Simulation summary

HSE run on V4AgS8 [C2/m] finished: calculated smallest direct gap = 0.05 eV